Computed values

At the PBEsol ΔSCF on r2SCAN geometries level, B on Si's site next to Sn on Si's site in diamond cubic Si [Fd-3m] (charge -1, atom: B with 3 Si at 2.06 Å and 1 Sn at 2.29 Å, part of the defect) (remark: such values missed their lab check, which had only other elements; one k-point can split like atoms by about 0.3 eV) shows a B 1s binding energy minus that of boron substituting for silicon in charge state -1 of -0.10 eV.

According to HSE06 ΔSCF on r2SCAN geometries, the boron-fluorine pair (B_C–F_C) in 4H-silicon carbide (4H polytype, charge 0, on the C site with 4 Si at 1.89 Å, atom: B with 4 Si at 1.92 to 1.97 Å, part of the defect) (remark: such values missed their lab check, which had only other elements) has a B 1s binding energy minus that of boron substituting for silicon in charge state -1 of -3.15 eV.